LDA predicts that Co2Pd (P-3m1) (+0.75% biaxial strain in the (0001) plane) has an atomic volume of 11.8 A^3/atom.
r2SCAN predicts that La2LuAlO6 (C2/m) (ε_[001] = -1.6%, uniaxial) has an atomic volume of 12.7 A^3/atom.
PET-OMat-S (machine-learned potential) gives Ge7Si3 (R3m) (biaxial ε∥ = -1.6%, (10-10) plane) an atomic volume of 22.1 A^3/atom.
PBE predicts that PdPt5Ge3 (Amm2) (P = 4 GPa) has an atomic volume of 15.5 A^3/atom.
PBE predicts that Co2PtNi (Cmmm) has an atomic volume of 12.3 A^3/atom.
MACE-MPA-0 (machine-learned potential) predicts that Sc5In2N7 (R-3m) has an atomic volume of 11.9 A^3/atom.
MACE-MPA-0 (machine-learned potential) gives ZrTiO4 (Pc) an atomic volume of 11.4 A^3/atom.
PET-OMat-S+D3(BJ) (machine-learned potential) gives BiSbSTe2 (Cm) (biaxial ε∥ = +1.6%, (100) plane) an atomic volume of 30.1 A^3/atom.